LDA predicts that Y2Sc6AlInN10 [Pm] has an energy of mixing from YSc3InN5 and YSc3AlN5 in the R3m structure of 10.05 meV/atom.